Calculated properties

Rb3YPu2S6 [C2/m]; r²SCAN+rVV10 shifted to the HSE06 gap; index of refraction at 589 nm for light polarized perpendicular to the ab-plane 2.07; refractive index n along [100] at λ = 589 nm 2.27; index of refraction for b-polarized light (589 nm) 2.29
Li2NiCoF6 [R3]; r²SCAN+U shifted to the HSE06 gap; n_⊥c (λ = 589 nm) 1.51; index of refraction for c-polarized light (589 nm) 1.50
C16H19BrFeO3 [P21, no. 4]; r²SCAN+rVV10 shifted to the HSE06 gap; n at 589 nm along the indicatrix axis 25° from the crystallographic c axis 1.68; refractive index n at 28° from [100] (λ = 589 nm) 1.72; index of refraction for b-polarized light (589 nm) 1.74
Ba2 K1 P5 [Cmc21, no. 36]; r²SCAN+rVV10 shifted to the HSE06 gap; refractive index n along [100] at λ = 589 nm 3.69; index of refraction for b-polarized light (589 nm) 2.66; index of refraction for c-polarized light (589 nm) 3.12
FrGeCl3 [R3m]; r²SCAN+rVV10 shifted to the HSE06 gap; n_⊥c (λ = 589 nm) 2.14; index of refraction for c-polarized light (589 nm) 2.09
Cs1 K4 O6 Re1 [C2/m, no. 12]; r²SCAN shifted to the HSE06 gap; index of refraction for b-polarized light (589 nm) 1.99; refractive index n at 29° from [100] (λ = 589 nm) 1.99; n at 589 nm along the indicatrix axis 45° from the crystallographic c axis 2.05
Bi1 Ni1 O8 V2 [P-3m1, no. 164]; r²SCAN+U shifted to the HSE06 gap; n_⊥c (λ = 589 nm) 2.59; index of refraction for c-polarized light (589 nm) 2.71
Fe1 I4 Li1 [P-42c, no. 112]; r²SCAN+U+rVV10 shifted to the HSE06 gap; n_⊥c (λ = 589 nm) 2.45; index of refraction for c-polarized light (589 nm) 2.47
Au1 Ca1 La1 Te3 [P21/m, no. 11]; r²SCAN+rVV10 shifted to the HSE06 gap; index of refraction for b-polarized light (589 nm) 3.47; n at 589 nm along the indicatrix axis 22° from the crystallographic c axis 3.48; refractive index n at 10° from [100] (λ = 589 nm) 3.80
K2 N4 P1 V1 [I-4, no. 82]; r²SCAN shifted to the HSE06 gap; n_⊥c (λ = 589 nm) 2.68; index of refraction for c-polarized light (589 nm) 2.63
Cs1 F5 Tc1 [Imma, no. 74]; r²SCAN shifted to the HSE06 gap; refractive index n along [100] at λ = 589 nm 1.53; index of refraction for b-polarized light (589 nm) 1.55; index of refraction for c-polarized light (589 nm) 1.56
Ag2 F6 H3 [C2/c, no. 15]; r²SCAN shifted to the HSE06 gap; index of refraction for b-polarized light (589 nm) 0.69; refractive index n at 6° from [100] (λ = 589 nm) 1.28; refractive index at 589 nm nearly normal to the ab plane 1.60
RaCeO3 [Imma]; r²SCAN shifted to the HSE06 gap; refractive index n along [100] at λ = 589 nm 2.12; index of refraction for b-polarized light (589 nm) 2.13; index of refraction for c-polarized light (589 nm) 2.14
C4H8Br4STe [P-1, no. 2]; r²SCAN+rVV10 shifted to the HSE06 gap; refractive index n at 31° from [100] (λ = 589 nm) 2.36; n at 589 nm along the indicatrix axis 25° from the crystallographic c axis 2.44; index of refraction at 589 nm along a principal axis tilted 40° from b 2.52
Au1 Br8 Fe2 Tl1 [P-1, no. 2]; r²SCAN+U+rVV10 shifted to the HSE06 gap; refractive index n at 37° from [100] (λ = 589 nm) 2.15; n at 589 nm along the indicatrix axis 43° from the crystallographic c axis 2.26; index of refraction at 589 nm along a principal axis tilted 54° from b 2.38
C8H8Cl2O6 [P21/c, no. 14]; r²SCAN+rVV10 shifted to the HSE06 gap; refractive index at 589 nm nearly normal to the ab plane 1.55; index of refraction for b-polarized light (589 nm) 1.92; refractive index n at 6° from [100] (λ = 589 nm) 1.96